Computed values

Compound, System, Functional, Remark, ¹⁷O NMR quadrupolar coupling parameter C_Q [MHz], Electric field gradient asymmetry parameter
amorphous InGaZnO4 of low density (5.53 g/cm³), "O atom (bonded to 1 In, 1 Ga and 1 Zn at 1.82 to 2.15 Å), defect-free, quenched sample 4", r2SCAN, such values missed their lab check; a learned potential made the glass, 5.86, 0.41